Computed values

Crystal	System	Functional	Result
gallium-doped AlN, rocksalt phase, doping level 66.7% of cation sites	fully relaxed Ga32Al16N48 supercell, one special quasi-random structure	DFT-r2SCAN	lattice constant a 4.162 Å
GeH4 adsorbed on the bare (0001) facet of Ru	coverage 0.99 per nm², reacted: split into GeH (on Ru) and 3 × H (on Ru), 3 Ge-H bonds opened	rev-vdW-DF2	shortest bond from adsorbate Ge to surface Ru 2.45 Å